First-principles data

## F2I2PbSr in #129
HSE06+D3 results
ΔEf: -2.3 eV per atom

## Br7Cr3Se in #156
r2SCAN+rVV10 results
calculated density: 4.74 g/cc
E_hull (compound itself excluded from the hull): 13 meV per atom
cohesive energy: 3.24 eV per atom

## cubic double perovskite MgO6Sr2Te
r2SCAN results
cell volume per atom: 12 A^3/atom

## Nb5O11 in #115
r2SCAN results
calculated density: 4.90 g/cc
E_hull (compound itself excluded from the hull): 85 meV per atom
cohesive energy: 6.72 eV per atom
DOS at EF: 0.36 per eV per atom

## K3P in #225
r2SCAN+rVV10 results
calculated density: 2.05 g/cc
E_hull (compound itself excluded from the hull): 25 meV per atom
cohesive energy: 1.91 eV per atom

## BiEuNaSn in #38
r2SCAN results
net magnetic moment μ: 0.0 μB per atom

## HORb in #38
r2SCAN results
ΔEf: -1.4 eV per atom
experimental value: HORb (P21/m): formation enthalpy = -419 kJ/mol, or -1.45 eV/atom (298 K)

## BBe7Ni in #160
r2SCAN results
ΔEf: 0.1 eV per atom

## O9P3RbZn in #155
r2SCAN results
calculated direct gap Eg^dir: 5.82 eV

## Cl8FeOs in #15
r2SCAN+U+rVV10 results
maximum on-site magnetic moment: 4.04 μB
saturation magnetic polarisation Js: 0.00 T
magnetic energy difference ΔE = E_other − EFM (lowest-energy other order): -25 meV per magnetic atom

## RbNa2BN2 in I4/mmm
r2SCAN results
ΔEf: -0.6 eV per atom

## As2CrMn in #164
r2SCAN results
maximum on-site magnetic moment: 3.83 μB
saturation magnetic polarisation Js: 1.16 T
magnitude of the spin polarization at the Fermi level: 54 %
magnetic energy difference ΔE = E_other − EFM (lowest-energy other order): 58 meV per magnetic atom

## NaYF4 in P3
r2SCAN0 results
cell volume per atom: 12 A^3/atom

## Nb5ORh3 in #193
r2SCAN results
cell volume per atom: 15 A^3/atom

## GaH2Na in #62
r2SCAN results
cell volume per atom: 14 A^3/atom

## CsF5Pb2 in #140
PBE results
ΔEf: -2.4 eV per atom